non-crystalline HfO2 carrying 6.7 fluorine atoms per nm² of surface, Br atom (bonded to H, and to Hf of the surface; donating an H bond to F) of intact adsorbed HBr, coverage = 0.84/nm2 / HSE06 ΔSCF on r2SCAN+rVV10 geometries (remark: not checked against measurements; one small patch, and a learned potential made the glass; the surface is metastable, as it has a lower form; at best metastable, as a reacted form is lower; a bond of the surface opens) / Br 3d5/2 core-level shift (CLS) from the line of Br bound to H in gas-phase HBr: -1.54 eV